We ran r2SCAN+SOC on the (110) surface of Pt$_{8}$Sb (No. 139) (11.9 Å thin film) (remark: doubtful: it includes the strain energy of another functional's geometry) and found that its surface energy γ is 2.01 J/m^2.